Ba3CrO6 (Cmc21); r²SCAN+U; net magnetization: 0.00 Bohr magnetons per atom
tetragonal Ga$_{4}$GeSb$_{2}$Te (#121); hybrid DFT (HSE06); net magnetization: 0.00 Bohr magnetons per atom
NaCaTiTaO6 (Pc); r²SCAN+rVV10; net magnetization: 0.00 Bohr magnetons per atom
orthorhombic Hf$_{2}$CuGe$_{4}$ (#63); DFT-PBEsol; net magnetization: 0.00 Bohr magnetons per atom
cubic Sc$_{3}$AlO$_{6}$ (#206); hybrid DFT (HSE06); net magnetization: 0.00 Bohr magnetons per atom
hexagonal Y$_{2}$Fe$_{5}$Ni$_{3}$B$_{2}$ (#183); DFT (r2SCAN); net magnetization: 0.00 Bohr magnetons per atom
tetragonal Ir$_{2}$AgGa (#123); DFT (r2SCAN); net magnetization: 0.00 Bohr magnetons per atom
chalcopyrite cadmium germanium arsenide; r²SCAN+rVV10; net magnetization: 0.00 Bohr magnetons per atom
orthorhombic Ba$_{3}$Ag$_{3}$Zn (#63); DFT (r2SCAN); net magnetization: 0.00 Bohr magnetons per atom
trigonal Ba$_{5}$Nb$_{4}$O$_{15}$ (#164); hybrid DFT (HSE06); net magnetization: 0.00 Bohr magnetons per atom
Lu5SbTe5 (C2/m); DFT (r2SCAN); net magnetization: 0.00 Bohr magnetons per atom
Y2B3C2 (Cmmm); DFT (r2SCAN); net magnetization: 0.00 Bohr magnetons per atom
tetragonal ScTi$_{4}$N$_{4}$ (#87); DFT (r2SCAN); net magnetization: 0.00 Bohr magnetons per atom
orthorhombic Sc$_{4}$SnS$_{2}$ (#63); DFT (r2SCAN); net magnetization: 0.00 Bohr magnetons per atom
tetragonal AgAl$_{3}$As$_{2}$Se$_{2}$ (#115); hybrid DFT (HSE06); net magnetization: 0.00 Bohr magnetons per atom
cubic ZrO2 (Fm-3m); r²SCAN+rVV10; net magnetization: 0.00 Bohr magnetons per atom